First-principles data

| crystal | system | theory | remark | log10 k_des (s⁻¹) at 200 °C | log10 k_des (s⁻¹) at 300 °C | log10 k_des (s⁻¹) at 400 °C |
|---|---|---|---|---|---|---|
| cyclo[CH(CH2CH3)CH2CH2CH2CH2] surface species on rhodium (100) | - | detailed balance with unit sticking on optB88-vdW//rev-vdW-DF2 | the same calculation in rev-vdW-DF2 missed its lab check on binding energies | 5.8 | 7.7 | 9.0 |
| SiH2F2 adsorbed on Si-terminated Mo5Si3(110) | - | detailed balance with unit sticking on optB88-vdW//rev-vdW-DF2 | the same calculation in rev-vdW-DF2 missed its lab check on binding energies | 5.4 | 7.4 | 8.7 |
| CH3NHCH2CH2N(CH3)CH3 adsorbed on Al-terminated NiAl(100) | - | detailed balance with unit sticking on optB88-vdW//rev-vdW-DF2 | the same calculation in rev-vdW-DF2 missed its lab check on binding energies | -2.0 | 1.8 | 4.4 |
| Al(CH3)2Cl on Al-terminated D0₂₃-ZrAl3(110) | - | detailed balance with unit sticking on rev-vdW-DF2 | this method missed its lab check on binding energies; some starts fell apart, so it may be short-lived | 2.9 | 5.5 | 7.3 |
| Co/Si-terminated CoSi2(110) with adsorbed SiI3CH2CHCH2 | - | detailed balance with unit sticking on r2SCAN+rVV10//rev-vdW-DF2 | the same calculation in rev-vdW-DF2 missed its lab check on binding energies | -0.3 | 3.3 | 5.8 |
| CH3 adsorbed on Al/Cu-terminated θ-CuAl2 (101) slab | - | detailed balance with unit sticking on optB88-vdW//rev-vdW-DF2 | the same calculation in rev-vdW-DF2 missed its lab check on binding energies | -6.4 | -2.6 | 0.0 |
| CH3NH2 on the (001) face of Al/Cu-terminated η2-CuAl in the b < c < a setting | - | detailed balance with unit sticking on r2SCAN+rVV10//rev-vdW-DF2 | the same calculation in rev-vdW-DF2 missed its lab check on binding energies | 1.8 | 4.3 | 6.1 |
| Al(iPr-amd)(CH3)2 adsorbed on Al-terminated Ni2Al3(10-11) | iPr-amd: N,N'-diisopropylacetamidinate | detailed balance with unit sticking on r2SCAN+rVV10//rev-vdW-DF2 | the same calculation in rev-vdW-DF2 missed its lab check on binding energies; some starts fell apart, so it may be short-lived | 2.2 | 5.6 | 8.0 |